Computed values

Within LDA, K₂Rb₂OBr₂ in No. 139 is found to have a formation energy of -1.82 eV per atom.
Ti5Ru6Sb in Immm was studied in HSE06 (remark: doubtful: it includes the strain energy of another functional's geometry), where its formation energy equals -0.92 eV per atom.
Within PBEsol, V₂AgLi₅S₆Se₂ in No. 8 is found to have a formation energy of -0.94 eV per atom.
Within BEEF-vdW, SnAg₂BeTe₂S₂ in No. 5 is found to have a formation energy of -0.31 eV per atom.
Within MACE-MPA-0 (machine-learned potential), SnGa₂Fe₄Ge in No. 139 (remark: doubtful: it relaxed to a cell whose proportions differ from the given one's by over 8%) is found to have a formation energy of 0.07 eV per atom.
Al₃CuAu₂Hf₃ in No. 189 was studied in PET-MAD-S 1.6 (machine-learned potential), where its formation energy equals -0.54 eV per atom.
W₂S₅O in No. 139 was studied in vdW-DF-C09, where its formation energy equals -0.49 eV per atom.
AlCr₃ZnMnSe₈ in No. 160 was studied in PBEsol, where its formation energy equals -0.56 eV per atom.
Within HSE06, HfCa₆S₈ in No. 225 is found to have a formation energy of -2.20 eV per atom.
Al₂Ru₃Cr in No. 65 was studied in PBEsol, where its formation energy equals -0.44 eV per atom.
Within PBEsol, MgTiAuAg in F-43m is found to have a formation energy of -0.31 eV per atom.
Ba4ZnCuH12 in Cmmm was studied in OFR2 (remark: doubtful: it includes the strain energy of another functional's geometry), where its formation energy equals -0.41 eV per atom.
Within r2SCAN+SOC, PtAgCu2 in I4/mmm (remark: doubtful: it includes the strain energy of another functional's geometry) is found to have a formation energy of -0.04 eV per atom.
IrBaGe in No. 198 was studied in vdW-DF2 (remark: doubtful: it includes the strain energy of another functional's geometry), where its formation energy equals -0.64 eV per atom.
Within r2SCAN+rVV10, V2CoPd in P4/mmm is found to have a formation energy of -0.13 eV per atom.
Bi₃Pd₈P in No. 8 was studied in HSE06, where its formation energy equals -0.48 eV per atom.
Within SCAN+rVV10, Al₂Ag₂Sr in No. 139 (remark: doubtful: it includes the strain energy of another functional's geometry) is found to have a formation energy of -0.33 eV per atom.
Within PET-OMat-S (machine-learned potential), Cd₃Mg₂S₄Te in No. 119 is found to have a formation energy of -0.89 eV per atom.
Within HSE06, BiCu₂Ba₂S₅ in No. 12 (remark: doubtful: it includes the strain energy of another functional's geometry) is found to have a formation energy of -1.11 eV per atom.
Within PBEsol+D3(BJ), SnBaO₃ in No. 167 (remark: doubtful: it includes the strain energy of another functional's geometry) is found to have a formation energy of -2.43 eV per atom.
Ir₃Si₂ in No. 164 was studied in PBEsol, where its formation energy equals -0.65 eV per atom.
SnLu₄GeTe₂ in No. 82 was studied in r²SCAN, where its formation energy equals -0.64 eV per atom.
Within r²SCAN, MnRhPtAl in F-43m is found to have a formation energy of -0.91 eV per atom.
Within r2SCAN+D3(BJ)+SOC, a nanosheet of GaIn₂TeSe₂ in No. 8 (1 layer) (remark: doubtful: it includes the strain energy of another functional's geometry) is found to have a formation energy of -0.51 eV per atom.